Compound & Space group & System & Functional & Remark & Highest phonon wavenumber at q = 0 (without LO–TO splitting) [cm⁻¹] \\
\hline
Ti$_2$VSi$_2$ & P4/mbm & +1% [110] uniaxial strain, lateral dimensions fixed & PBEsol & without LO-TO splitting & 481 \\
YMg$_5$Pd$_3$Zn$_3$ & Imm2 & - & r2SCAN & without LO-TO splitting & 281 \\
BiGa$_2$Al$_3$As$_6$ & P3m1 & lattice fixed to that of InGa$_2$Al$_3$As$_6$ & PET-OMat-S (machine-learned potential) & without LO-TO splitting & 360 \\
ordered MgSe$_{0.25}$Te$_{0.75}$ & I-42m & - & r2SCAN & without LO-TO splitting & 294 \\